DFT results

crystal  symmetry  case  theory  remark  electron affinity χ [eV]
ordered Sb2S1.5Te1.5  -  neutral S_Te defect (site 1 of 3) in a sheet, 20 atoms/cell  DFT (PBE)  doubtful  4.23
CdCl2  P-4m2  sheet, 2 layers  HSE06@PBE  -  4.22